Computed values

amorphous HfO2 with 6.7 OH/nm², reaction O-H* + Hf(NEtMe)4 → O-Hf(NEtMe)3* + HNEtMe (Hf(NEtMe)4 = tetrakis(ethylmethylamido)hafnium), cell footprint 1.19 nm², gas pressure set to 10 Pa; transition-state theory on HSE06-D3(BJ)//r2SCAN+rVV10 (remark: r2SCAN+rVV10 missed its lab check on sticking probabilities; an upper limit; crowded by its periodic images; includes a rearrangement of the surface; one patch of a glass that a learned potential made); log10 k_fwd (k_fwd in s⁻¹, adsorbed reactant) at 250 °C: 12.3